crystal  system  theory  remark  ¹⁷O C_Q [MHz]
amorphous InGaZnO4  O atom (bonded to 1 In, 1 Ga and 1 Zn; 3.30 Å from the defect) at an O vacancy (charge +2; the missing O was bonded to 2 In and 1 Zn; nearest metals Zn at 2.1 Å, In at 2.2 Å, In at 2.4 Å, Ga at 3.1 Å and Ga at 3.4 Å)  LAK on r²SCAN geometries  such values missed their lab check; a learned potential made the glass  5.77